First-principles data

Q: What does vdW-DF2 give for SiH$_3$ on clean Ir(111) (adsorbed as the whole molecule, 0.98 per square nanometre) (remark: at best metastable, as a reacted form is lower in r2SCAN+rVV10)?
A: The shortest bond from adsorbate Si to surface Ir is 2.45 Å.

Q: What does r²SCAN+rVV10 give for an inhibitor layer of acetic acid (bound by AcOH + OH* → C2H3O2* + H2O) on a-WO$_3$ surface (4.1 OH nm⁻²) representing the native oxide of tungsten (1.46 nm² periodic slab model) (remark: this method missed its lab check on layers' densities and losses; one patch of a glass that a learned potential made)?
A: The reaction energy per added molecule (from 0 to 0.7 per nm²) is -0.18 eV, the reaction energy per added molecule (from 0.7 to 1.4 per nm²) is 0.02 eV, the reaction energy per added molecule (from 1.4 to 2 per nm²) is 0.05 eV and the reaction energy per added molecule (from 2 to 2.7 per nm²) is 0.17 eV.

Task: estimate the r²SCAN-D4//ωB97X-D3(BJ) result for the gas-phase ion-pair formation e⁻ + AlBr3(SMe2) → AlBr3⁻ + Me2S⁺ + e⁻ (remark: not checked against measurements).
Answer: thermochemical threshold energy at 0 K 8.00 eV

Q: What does transition-state theory on r²SCAN+rVV10 give for the reaction C5H13O2Si* + H* → C3H8 + C2H6O2Si* at a full inhibitor layer of trimethoxy(propyl)silane (bound by Si(nPr)(OMe)3 + H* → SiC5H13O2* + CH4O; 1.8 per nm²) on TiN(111), with a full layer of O in the places of the next N, and H on one O in three (1.62 nm² cell) (remark: this method missed its lab check on layers' densities and losses; a higher saddle may lie on the way)?
A: The log10 of the net rate per site in s⁻¹, ignoring competing reactions (150 °C) is -8.3, the log10 of the net rate per site in s⁻¹, ignoring competing reactions (250 °C) is -4.1, the log10 of the net rate per site in s⁻¹, ignoring competing reactions (350 °C) is -1.3 and the log10 of the net rate per site in s⁻¹, ignoring competing reactions (450 °C) is 0.7.

Q: What does rev-vdW-DF2 give for the reaction MoHCp(CO)3(g) + 5/2 HCHO(g) → Mo(s) + 5/2 C2H2(g) + 11/2 CO(g) + 3 H2(g) (remark: this method missed its lab check, putting depositions too far uphill)?
A: The electronic reaction energy is 9.17 eV, the reaction free energy with each gas at 1 bar (200 °C) is 3.21 eV, the reaction free energy with each gas at 1 bar (300 °C) is 2.14 eV and the reaction free energy with each gas at 1 bar (400 °C) is 1.06 eV.

Task: estimate the DD-RSH-CAM result for Y on the Si site in alpha-quartz SiO$_2$ (remark: a charge may not be stable; the host's gap may be too wide; this method missed its lab check).
Answer: transition level above valence band (0/-1) 3.94 eV and transition level below conduction band (0/-1) 6.98 eV

Q: What does rev-vdW-DF2 give for the elementary step SiBrI* → SiBr* + I* over the silicon-terminated (021) facet of C49-phase TiSi$_2$ (axis convention a < c < b) (remark: not checked against measurements)?
A: The reaction energy (each species adsorbed separately) is -0.86 eV.

Task: estimate the CCSD(T)//PBE0-D3(BJ) result for the gas-phase reaction AlMeCl2(thf) → AlMeCl2 + THF (thf: tetrahydrofuran).
Answer: bond dissociation enthalpy at 298 K 134.3 kJ/mol

Task: estimate the PBEsol ΔSCF on r²SCAN geometries result for C at an interstitial site neighboring O at an interstitial site in Si (charge 0, atom: Si with 1 C at 1.76 Å, 1 O at 1.86 Å and 3 Si at 2.31 to 2.54 Å, 1.8 Å from the defect) (remark: such values missed their lab check; one k-point can split like atoms by about 0.3 eV; the frozen core may make Si's shifts 10 to 20% too large).
Answer: core-level Si 2p binding-energy shift (relative to the perfect crystal) 0.79 eV

Q: What does r2SCAN meta-GGA give for an O atom (bonded to 2 In and 2 Zn; 3.97 Å from the defect) at an O vacancy holding one H (charge -1; as H on metal; the missing O was bonded to 1 In and 3 Zn; nearest metals In at 1.9 Å, Zn at 1.9 Å, Zn at 2.3 Å, Zn at 2.4 Å and Zn at 3.6 Å) in amorphous In-Zn oxide (In:Zn = 1:2) (remark: not checked against measurements; a learned potential made the glass; it may ionize in a larger cell; metals trap two of the electrons, and in HSE06 such forms are almost never as stable as charge +1; without the cell's charged background, about 0.2 eV higher per unit of positive charge; with the core hole its sign may differ)?
A: The initial-state O 1s binding-energy shift (relative to its element's mean in the defect-free film) is -0.24 eV and the initial-state O 1s binding-energy shift (relative to the same atom without the defect) is 0.05 eV.

Q: What does LAK on r²SCAN geometries give for an O atom (bonded to 3 In and 1 Ga; 3.06 Å from the defect) at an O vacancy (charge +2; the missing O was bonded to 1 In and 3 Ga; nearest metals In at 2.0 Å, Ga at 2.3 Å, Ga at 2.5 Å, Ga at 2.6 Å and Ga at 2.9 Å) in amorphous In-Ga-O with In:Ga = 1:1 (remark: such values missed their lab check; a learned potential made the glass)?
A: The quadrupole coupling C_Q of ¹⁷O is 2.79 MHz.

Q: What does ωB97M-V//ωB97X-D3(BJ) give for gaseous RhHCl⁻ (anion of: chlorohydridorhodium)?
A: The ground-state spin multiplicity is 3.

Task: estimate the HSE06 hybrid DFT result for Ta at an interstitial site in ordered Ga$_{0.125}$Al$_{0.875}$N (space group Cm, no. 8) (alloy with an ordered atomic arrangement) (remark: a lower state may be missing; not converged with the cell's size; spin-orbit coupling matters here, and is left out; less sure for a partly filled d or f shell; a charge may not be stable; the host's gap may be too narrow; this method missed its lab check).
Answer: transition level above valence band (+1/0) 3.66 eV, transition level below conduction band (+1/0) 1.57 eV, transition level above valence band (0/-1) 3.88 eV and transition level below conduction band (0/-1) 1.35 eV

Q: What does PBEsol ΔSCF on r²SCAN+rVV10 geometries give for a C atom (in C3H9Si; bonded to 3 H and Si; one of 3 alike) of reacted SiHMe3 (split into C3H9Si (on Co) and H (on Co and Si)) on adsorbate-free CoSi$_2$(111) cut to expose an intact Si-Co-Si sandwich layer (adsorbed at an areal density of 0.91/nm²) (remark: not checked against measurements; other products may be lower)?
A: The core-level C 1s binding-energy shift (relative to C bonded to 3 H and Si in gaseous SiHMe3, after adding the adsorbate-free surface's work function) is -1.63 eV.

Task: estimate the HISS result for a vacancy of C next to a vacancy of Si in 4H-SiC (space group P63mc) (on the hexagonal site of Si and the quasi-cubic site of C, net spin 2 μB at charge 0 and 1 μB at charge -1, in a metastable form at charge -1) (remark: the spin is unsure; such values missed their lab check).
Answer: vertical emission energy if radiative (electron capture at charge 0) 0.89 eV, vertical photoionization energy (electron release from charge -1) 1.72 eV, vertical emission energy if radiative (hole capture at charge -1) 1.96 eV and vertical photoionization energy (hole release from charge 0) 2.79 eV

Task: estimate the r²SCAN+rVV10 result for one W atom on suspended single-layer 1H-MoS$_2$ with a vacancy cluster of one Mo plus three nearest-neighbour S atoms, cut from the top face (remark: not checked against measurements; leaving the opening costs more).
Answer: barrier to pass through the sheet from where it lands (from above) 0.12 eV and barrier to pass through the sheet from where it lands (from below) 0.48 eV

Q: What does PBE0-D3(BJ)//ωB97X-D3(BJ) give for the gas-phase ion-pair formation e⁻ + NbI3 → NbI2⁺ + I⁻ + e⁻ (remark: not checked against measurements)?
A: The thermochemical threshold energy at 0 K is 7.63 eV.

Task: estimate the PBEsol on r²SCAN+rVV10 geometries result for SrTiO$_3$ (perovskite, 4 f.u.) with Ta-for-Ti substitution (×2) and Sr vacancy (×1) (most stable configuration found, fully relaxed, C2 symmetry, pseudocubic a ≤ b ≤ c) (remark: not checked against measurements; its symmetry isn't settled).
Answer: mean Born effective charge of Sr along a 2.50 e, mean Born effective charge of Sr along b 2.53 e, mean Born effective charge of Sr along c 2.50 e, mean Born effective charge of Ti along a 7.36 e, mean Born effective charge of Ti along b 7.31 e and mean Born effective charge of Ti along c 7.40 e

Q: What does RPBE//rev-vdW-DF2 give for the reaction Ta(HF)(NH)F3* → Ta(NH)F3* + HF* on N-terminated ε-TaN(10-11) (remark: a reactant or product has no intact minimum)?
A: The activation barrier from the adsorbed reactant is 0.82 eV.

Task: estimate the RPBE ΔSCF on r²SCAN+rVV10 geometries result for a Si atom (in H5NSi3; bonded to H and N, and to 3 Co of the surface) of reacted trisilylamine (split into H8NSi3 (on Co) and H (on Co)) on pristine cobalt (0001) substrate (adsorbed at an areal density of 1.19/nm²) (remark: its lab check passed, but had no case like this; other products may be lower).
Answer: core-level Si 2p3/2 binding energy (from the Fermi level, calibrated to one measured line) 100.41 eV

Task: estimate the r²SCAN+rVV10//rev-vdW-DF2 result for PF$_3$* on CO-precovered Ru(0001), 5.9 CO nm⁻² (periodic surface cell of 1.02 square nanometres) (remark: the same calculation in rev-vdW-DF2 missed its lab check on clean surfaces).
Answer: adsorption energy (negative if bound) -2.17 eV and change in adsorption energy from the clean surface (positive if weaker) 0.07 eV

Task: estimate the DFT (PBEsol) result for the hcp Ru(0001) / melt-quenched TaN (thickness ≈ 15 Å) / hcp Ru(0001) trilayer (best of 3 small samples by total energy, bottom/middle/top order, close-packed rows ∥ close-packed rows) (remark: the same calculation in r2SCAN missed its lab check; a learned potential made the glass).
Answer: rigid work of separation (at the weakest rigid cut) 4.42 J/m², relaxed work of separation (at the weakest rigid cut) 3.06 J/m², rigid work of separation (between the lower Ru and the TaN) 4.42 J/m² and rigid work of separation (between the TaN and the upper Ru) 5.64 J/m²

Task: estimate the rev-vdW-DF2 result for the reaction CH3* → CH2* + H* on Al-terminated θ-CuAl2(001) precovered with 8.2 CH3 per nm² (periodic surface cell of 1.46 square nanometres) (remark: the surface itself rearranges; the layer rearranges into a higher form than its reference, and a lower one may exist).
Answer: C-H distance in the transition state (breaking bond) 1.61 Å, magnitude of the transition state's imaginary frequency (rigid slab) 1219 cm-1, net Bader charge on the adsorbate in the transition state -1.27 e and zero-point correction to the forward barrier -0.20 eV

Q: What does HSE06 hybrid DFT give for a monolayer of GaS in vacuum with two neighboring sulfur atoms missing from the same plane (remark: such values missed their lab check)?
A: The transition level above valence band (+2/+1) is 0.16 eV, the transition level below conduction band (+2/+1) is 3.08 eV, the transition level relative to the vacuum level (+2/+1) is -6.62 eV, the transition level above valence band (+1/0) is 0.63 eV, the transition level below conduction band (+1/0) is 2.61 eV and the transition level relative to the vacuum level (+1/0) is -6.15 eV.